* tr6-calcium digermanide, neutral Ca vacancy defect (Vac_Ca), simulation box of 24 atoms: PBEsol calculated gap between filled and empty levels 0.000 eV
* trigonal Te in P3121: LDA calculated gap between filled and empty levels 0.027 eV
* HfSeTe, neutral Te-on-Se antisite in a sheet, 48-atom cell: HSE06 calculated gap between filled and empty levels 0.100 eV
* Ge2Si in P3m1, neutral Si self-interstitial (Si_i), simulation box of 36 atoms: PBEsol calculated gap between filled and empty levels 0.000 eV
* Ge2BiSbTe5 in Cm: PBEsol calculated gap between filled and empty levels 0.066 eV
* GaAl4As4Sb in Cm: PBE calculated gap between filled and empty levels 0.166 eV
* In3GaAs4 in P-43m, Sn incorporated on the Ga sublattice (Sn_Ga), substituted fraction x = 1/4: PBEsol calculated gap between filled and empty levels 0.000 eV
* Mo2SSe2Te in P3m1, Sb incorporated on the Mo sublattice (Sb_Mo) (next to 3 S and 3 Te), 25% Sb-doped: r²SCAN calculated gap between filled and empty levels 0.000 eV
* Ge3N4 in I-43d, neutral Ge vacancy, 28-atom cell: HSE06@PBE calculated gap between filled and empty levels 1.236 eV, net spin moment of the cell 4 μB, largest spin moment on one atom 0.259 μB
* WMoSe2S2 in P3m1, neutral W vacancy defect (Vac_W) (next to 6 S), simulation box of 36 atoms: r2SCAN+rVV10 calculated gap between filled and empty levels 0.072 eV
* Li3Bi in P63/mmc, neutral Li vacancy (9-fold site), 24-atom cell: r²SCAN calculated gap between filled and empty levels 0.000 eV
* WCrS2Se2 in P3m1, As incorporated on the S sublattice (As_S) (next to 3 Cr), substituted fraction x = 1/8: PBE calculated gap between filled and empty levels 0.000 eV